Computed values

Na4CrF6 in P4/mmm was studied in r2SCANh, where its formation energy from the elements equals -2.62 eV/atom.